First-principles data

compound	space group	system	method	theoretical band gap once filled with H [eV]
hexagonal Ca-Zn-In compound CaZnIn	P-62m	element: H	r2SCAN	0.00